Compound; System; Theory; Imaginary frequency ν‡ (absolute value) [cm⁻¹]; sum of Hirshfeld atomic charges Σq over the fragment from reactant 1 [e]
gas-phase protonolysis TS for AlF3 + HCOOH → Al(HCOO)F2 + HF; singlet pathway; ωB97X-D3(BJ); 234; -0.07
gas-phase addition TS for MoO2Br2 + SiH2Cl2 → MoO(SiH2ClO)Br2Cl; singlet pathway; ωB97X-D3(BJ); 160; 0.03